Computed values

Compound  Symmetry  Theory  Remark  Result
Sr4NiRh2C5  C2/m  DFT (r2SCAN)  -  interband ε2 (0.5 eV) 12; interband ε2 (0.75 eV) 18; interband ε2 (1 eV) 18; interband ε2 (1.25 eV) 11; interband ε2 (1.5 eV) 10; interband ε2 (2 eV) 6.5
InMoSbO6  P42nm  DFT (r2SCAN)  -  bulk modulus 211 GPa
Fr2PoBr4Cl2  I4/mmm  r²SCAN+rVV10  -  electron density of states mass 1.4 m_e; effective density of conduction states at 300 K 4.1e+19 per cm³; distance to the next conduction band 0.89 eV; hole mass 1.7 m_e; hole density of states mass 3.6 m_e; effective density of valence states at 300 K 1.7e+20 per cm³
LaMgMnGe2  I-4m2  DFT (r2SCAN)  -  unscreened plasma energy of free electrons 3.19 eV; least unscreened plasma energy over polarisations 2.84 eV; lowest plasmon 14.22 eV; sunlight absorbed by an opaque piece 50 %; daylight through a 10 nm film 26 %; width of hyperbolic range 0.00 eV
Ag3Au3Zn10  P-62m  DFT (r2SCAN)  -  interband ε2 (0.5 eV) 116; interband ε2 (0.75 eV) 100; interband ε2 (1 eV) 70; interband ε2 (1.25 eV) 59; interband ε2 (1.5 eV) 50; interband ε2 (2 eV) 22
Tl2AgU2S6  C2/m  r²SCAN+rVV10  -  site moments (U) 1.56 μB
KCu2HfBr8  P-1  r²SCAN+U+rVV10  -  band centre from the valence band top (filled shells, Br 4p) -2.27 eV
Cs2CdCrCl6  I4/mmm  r²SCAN+U+rVV10  -  other spins edge below the valence band top 2.24 eV; other spins edge above the conduction band bottom 1.20 eV
Al2Ge2O7  P21/c  DFT (r2SCAN)  -  distance to the next valence band 0.00 eV
HfZrTiNi4As4  Pm  DFT (r2SCAN)  -  elastic constant (C11) 217 GPa; elastic constant (C12) 102 GPa; elastic constant (C13) 101 GPa; elastic constant (C22) 232 GPa; elastic constant (C23) 111 GPa; elastic constant (C33) 263 GPa
Rb2In2(Te4O10)(TeO3)2  P-1  DFT (r2SCAN)  -  bulk over shear modulus 1.66; longitudinal sound speed 3.44 km/s; transverse sound speed 1.99 km/s; mean sound speed 2.21 km/s; Debye temperature 252 K; minimum lattice thermal conductivity 0.61 W/(m K)
C14H18CoN12O8  P-1  r²SCAN+rVV10  -  magnetisation 0.067 T
Mn7F16  R-3  r²SCAN+U  -  energy above hull 30 meV/atom; density 3.64 g/cm³
LaYAl3  Cmcm  DFT (r2SCAN)  -  mean interband ε2 from 800 to 2500 nm 32
Sc3Ir2In3  P-62m  DFT (r2SCAN)  metallic, and in good metals electrons carry most of the heat  electronic thermal conductivity by Wiedemann Franz at 300 K 30 W/(m K); bulk over shear modulus 2.23; longitudinal sound speed 4.40 km/s; transverse sound speed 2.33 km/s; mean sound speed 2.61 km/s; Debye temperature 287 K; minimum lattice thermal conductivity 0.69 W/(m K)
MgAg7  Fm-3m  DFT (r2SCAN)  -  permittivity at 633 nm (ε1) -17; permittivity at 633 nm (ε2) 2.1